DFT results

A two-dimensional crystal of ordered SnS₀.₅Se₀.₅ (biaxial in-plane strain ε = +1.5%) was studied in PBEsol, where its electron affinity equals 3.46 eV. A two-dimensional crystal of InF was studied in HSEsol, where its electron affinity equals 2.84 eV.